Within DD-PBE0 on HSE06 geometries, Al-site Tc (Tc<sub>Al</sub>) in AlN (aluminium nitride) (charge +1, spin 1/2, about Cs symmetry, nucleus: Al with 4 N at 1.86 to 1.95 Å, 2.93 Å from the atom with the most spin) (remark: the isotropic part lacks core polarization) is found to have an isotropic ²⁷Al hyperfine coupling a of 29.6 MHz and an axial ²⁷Al hyperfine coupling b (A∥ = a + 2b) of 2.32 MHz.